Compound & Symmetry & System & Functional & Remark & Substitution energy E_sub [eV] \\
\hline
Ca3InNSb2 & #71 & Ge replacing Sb, site fraction 1/10 & HSE & - & 1.77 \\
Mg2Mo3O8 (magnesium molybdenum oxide) & #186 & Bi replacing Mo, site fraction 1/6 & DFT-LDA & doubtful: it includes the strain energy of another functional's geometry & 5.65 \\
Ba-Cu-Zn-Sn compound Ba2CuZn3Sn4 & #21 & Al replacing Sn (site 1 of 3), site fraction 1/12 & PET-MAD-S 1.6 (machine-learned potential) & - & 0.37 \\
CaN6 (calcium nitride) & #70 & Se replacing N (2-fold site), site fraction 1/36 & r²SCAN & - & 3.60 \\
zirconium trisulfide & #11 & Li replacing S (site 1 of 3), site fraction 1/24 & r2SCAN+D3(BJ) & - & -0.62 \\
M-type lutetium tantalate & - & Bi replacing Lu, site fraction 1/4 & AM05 & doubtful: it includes the strain energy of another functional's geometry & 6.19 \\
Y2RuNi & P4/mmm & Lu substituting for Y, 1 in 16 & MACE-MPA-0 (machine-learned potential) & - & -0.29 \\
Zr-Ti-Au compound ZrTiAu6 & #12 & Hf replacing Zr, site fraction 1/4 & GGA-PBEsol & - & 0.11 \\
paraelectric antimony sulfoiodide & - & P replacing Sb, site fraction 1/8 & r2SCAN+D4 & - & 0.77 \\
Ca2AgCu4As3 (calcium silver copper arsenide) & #21 & Si replacing As (4-fold site), site fraction 1/9 & HSE & - & 0.74 \\
CsAu3S2 & P-3m1 & Cl substituting for S, 1 in 12 & GGA-PBEsol & - & 0.68 \\
LaScBi2O6 (lanthanum scandium bismuth oxide) & #146 & P replacing O (site 2 of 2), site fraction 1/24 & r2SCAN+D3(BJ) & doubtful: it includes the strain energy of another functional's geometry & 5.35 \\
Cd3Hg2Se4Te & #1 & Zn replacing Hg (next to 2 Se and 2 Te), site fraction 1/6 & r²SCAN & - & -0.99 \\
Ta-Nb compound Ta2Nb7 & #12 & Hf replacing Nb (site 1 of 4), site fraction 1/28 & SOGGA11 & doubtful: it includes the strain energy of another functional's geometry & 0.24 \\
Sc3Pd4Ag & R-3m & Ni substituting for Pd (next to 3 Ag, 6 Pd and 5 Sc), 1 in 16 & GGA-PBEsol & - & 0.82 \\
Y5Al3C4 (yttrium aluminum carbide) & #127 & Si replacing C (next to 1 Al), site fraction 1/16 & r2SCAN+SOC & doubtful: it includes the strain energy of another functional's geometry & 2.00 \\